First-principles data

| Compound | Symmetry | System | Theory | Remark | Overall reaction energy per atom removed [eV] |
|---|---|---|---|---|---|
| GaF3(01-12) at its sixfold site | - | reaction Ga* + 3 F* + 3 Sn(acac)2(g) → Ga vacancy + Ga(acac)3(g) + 3 SnF(acac)(g) at a top Ga atom (originally bonded to 6 F), 2.01 nm² cell | RPBE//r2SCAN+rVV10 | r2SCAN+rVV10 missed its lab check on which materials etch | 0.20 |
| crystalline HfF$_{4}$ | C2/c | etch reaction HfF4(s) + 3 iPrOH(g) → HfF(OiPr)3(g) + 3 HF(g) | HSE06-D3(BJ)//r2SCAN+rVV10 | only r2SCAN+rVV10 has a lab check's verdict | 3.42 |
| fluorinated ($\bar{1}$11) surface of monoclinic HfO$_{2}$ with 18.3 F atoms per nm² | - | reaction Hf* + 4 F* + 4 Si(CH3)3(OCH3)(g) → Hf vacancy + Hf(OCH3)4(g) + 4 SiF(CH3)3(g) at a top Hf atom (originally bonded to 6 F; already out on the surface, 6.3 Å from its lattice site), rebuilt surface geometry, in-plane cell area 1.31 nm² | rev-vdW-DF2//r2SCAN+rVV10 | r2SCAN+rVV10 missed its lab check on which materials etch; the surface has many rebuilt forms, and lower ones may exist; the surface is metastable, as it has a lower form | 1.78 |